AM05 predicts that GaInSe3 [R32] has a density of states within about 0.2 eV of the Fermi energy of 0.140 states/eV per atom.
MS2 gives NiAs-type AsTi [P6_3/mmc] (-0.8% biaxial strain in the (0001) plane) a calculated band gap of 0.00 eV.
AM05 gives TiPt2PdSi4 [Pm] (-3% biaxial strain in the (001) plane) a density of states within about 0.2 eV of the Fermi energy of 0.570 states/eV per atom.
Experiment gives SiO2 (amorphous) an electron mass of 0.5 m_e (film, tunnelling effective mass, thermally grown thin oxide, Fowler-Nordheim tunnelling). GGA-PBE gives SiO2 [C2/c] (-0.8% biaxial strain in the (010) plane) an electron effective mass of 0.54 mₑ.
r²SCAN gives LiBi [P4/mmm] (at 2 GPa) a Fermi velocity averaged over the Fermi surface of 14.75 10⁵ m/s.
DFT-LDA predicts that alpha-Sn (at 1.5 GPa) has a density of states within about 0.2 eV of the Fermi energy of 0.052 states/eV per atom.
revPBE+D3(BJ) gives Ag2BrCl [R-3m] (-3% biaxial strain in the (0001) plane) a cell volume per atom of 21.9 Å³ per atom.
LAK predicts that AlGa2LuO6 [R3] has a calculated lowest direct bandgap of 4.540 eV.
optB88-vdW predicts that SiSn [Fm-3m] has a density of states within about 0.2 eV of the Fermi energy of 0.571 states/eV per atom, a Fermi velocity averaged over the Fermi surface of 12.30 10⁵ m/s, a VRH shear modulus G of 23.31 GPa, an E_VRH of 61.23 GPa, an energy difference ΔE with respect to the R-3m phase of 184.3 meV per atom and a Poisson's ratio (Voigt–Reuss–Hill average) of 0.313.
LDA+U predicts that CdI2-type Br2Co (spins ferromagnetic) (remark: doubtful: the run may have ended in a false, metastable or unconverged electronic or spin state) has a cell volume per atom of 21.3 Å³ per atom.
MEAM (force field) gives rock-salt CTi (+1% uniaxial strain along [001]) (remark: without LO-TO splitting) a highest Γ-point phonon frequency of 704 1/cm.
r²SCAN predicts that CoIr2Ni5Si8 [Pm] has a calculated band gap of 0.00 eV.
DFT-LDA gives NaFeN [P63mc] (-0.5% biaxial strain in the (10-10) plane) a calculated lowest direct bandgap of 0.627 eV.
HSE predicts that AlInMgO4 [R3m] (at 4.5 GPa) has a calculated lowest direct bandgap of 4.458 eV.
PBE+U gives B7Eu3Nb [Cmcm] a max. atomic spin moment ms of 6.650 Bohr magnetons.
GGA-PBEsol predicts that Y3Si6N11 [P4bm] has an a-axis length of 9.888 Å, a cell parameter along the c axis of 4.847 Å, a mass per unit volume of 4.130 g/cm^3 and an average nearest-neighbor distance of 1.812 Å.